orthorhombic vanadium disilicide in #63, using the TiSi$_2$ cell parameters; PBE; DOS near E$_F$ (about ±0.2 eV): 0.609 states/eV per atom